* orthorhombic Co1 Mn2 [Pnma]: r2SCAN (remark: metallic, and in good metals electrons carry most of the heat) K/G 1.90, longitudinal sound velocity 5.06 km s⁻¹, shear wave velocity 2.81 km s⁻¹, average sound speed v_avg 3.13 km s⁻¹, Debye temp. 400 K, κ_min 1.1 W/(m K)
* triclinic Br2 Pt1 Te1 [P1̄]: r²SCAN+rVV10 K/G 1.84, longitudinal sound velocity 2.45 km s⁻¹, shear wave velocity 1.37 km s⁻¹, average sound speed v_avg 1.53 km s⁻¹, Debye temp. 152 K, κ_min 0.32 W/(m K)
* rhombohedral In2 Mg1 Pd4 Sc1 [R3̄m]: r2SCAN (remark: metallic, and in good metals electrons carry most of the heat) K/G 3.05, longitudinal sound velocity 4.52 km s⁻¹, shear wave velocity 2.16 km s⁻¹, average sound speed v_avg 2.43 km s⁻¹, Debye temp. 281 K, κ_min 0.74 W/(m K)
* triclinic strontium pyroborate (Sr₂B₂O₅) [P1̄]: r2SCAN K/G 2.52, longitudinal sound velocity 5.50 km s⁻¹, shear wave velocity 2.80 km s⁻¹, average sound speed v_avg 3.14 km s⁻¹, Debye temp. 388 K, κ_min 1.1 W/(m K)
* hexagonal As2 Pd1 Y2 [P6₃mc]: r2SCAN (remark: metallic, and in good metals electrons carry most of the heat) K/G 2.13, longitudinal sound velocity 4.82 km s⁻¹, shear wave velocity 2.59 km s⁻¹, average sound speed v_avg 2.89 km s⁻¹, Debye temp. 307 K, κ_min 0.71 W/(m K)
* Y2MgZrO6 [P21/c]: r2SCAN K/G 1.98, longitudinal sound velocity 7.05 km s⁻¹, shear wave velocity 3.87 km s⁻¹, average sound speed v_avg 4.31 km s⁻¹, Debye temp. 558 K, κ_min 1.6 W/(m K)
* rhombohedral Hg1 Na4 P2 [R3̄m]: r²SCAN+rVV10 K/G 1.98, longitudinal sound velocity 3.73 km s⁻¹, shear wave velocity 2.05 km s⁻¹, average sound speed v_avg 2.28 km s⁻¹, Debye temp. 230 K, κ_min 0.50 W/(m K)
* orthorhombic yttrium oxyfluoride (YOF) [Pnma]: r2SCAN K/G 2.02, longitudinal sound velocity 6.90 km s⁻¹, shear wave velocity 3.77 km s⁻¹, average sound speed v_avg 4.21 km s⁻¹, Debye temp. 532 K, κ_min 1.5 W/(m K)
* triclinic C₈H₁₈MnN₁₆O₆ [P1̄]: r²SCAN+rVV10 K/G 2.36, longitudinal sound velocity 4.77 km s⁻¹, shear wave velocity 2.48 km s⁻¹, average sound speed v_avg 2.77 km s⁻¹, Debye temp. 393 K, κ_min 1.2 W/(m K)
* tetragonal Cs1 Mn1 P1 [P4/nmm]: r²SCAN+rVV10 K/G 1.16, longitudinal sound velocity 3.41 km s⁻¹, shear wave velocity 2.16 km s⁻¹, average sound speed v_avg 2.37 km s⁻¹, Debye temp. 237 K, κ_min 0.49 W/(m K)
* tetragonal Au1 Mn4 Zr5 [P4/mmm]: r2SCAN (remark: metallic, and in good metals electrons carry most of the heat) K/G 2.14, longitudinal sound velocity 4.41 km s⁻¹, shear wave velocity 2.37 km s⁻¹, average sound speed v_avg 2.65 km s⁻¹, Debye temp. 294 K, κ_min 0.71 W/(m K)
* Pr2Mn3Sb4S12 [P-1]: r2SCAN K/G 1.65, longitudinal sound velocity 4.02 km s⁻¹, shear wave velocity 2.33 km s⁻¹, average sound speed v_avg 2.59 km s⁻¹, Debye temp. 272 K, κ_min 0.60 W/(m K)
* tetragonal Al1 O6 Sb1 V1 [P4₂nm]: r²SCAN+U K/G 1.73, longitudinal sound velocity 8.80 km s⁻¹, shear wave velocity 5.03 km s⁻¹, average sound speed v_avg 5.58 km s⁻¹, Debye temp. 770 K, κ_min 2.2 W/(m K)
* rhombohedral Al2 Au4 Mg1 Mn1 [R3̄m]: r2SCAN (remark: metallic, and in good metals electrons carry most of the heat) K/G 3.72, longitudinal sound velocity 3.79 km s⁻¹, shear wave velocity 1.69 km s⁻¹, average sound speed v_avg 1.90 km s⁻¹, Debye temp. 223 K, κ_min 0.62 W/(m K)
* monoclinic Ag2 Cr2 Mn1 S6 [C2/m]: r2SCAN K/G 2.92, longitudinal sound velocity 3.97 km s⁻¹, shear wave velocity 1.92 km s⁻¹, average sound speed v_avg 2.16 km s⁻¹, Debye temp. 235 K, κ_min 0.58 W/(m K)
* cubic Ba1 Mg3 Pt1 [Pm3̄m]: r2SCAN (remark: metallic, and in good metals electrons carry most of the heat) K/G 2.05, longitudinal sound velocity 3.90 km s⁻¹, shear wave velocity 2.12 km s⁻¹, average sound speed v_avg 2.37 km s⁻¹, Debye temp. 234 K, κ_min 0.50 W/(m K)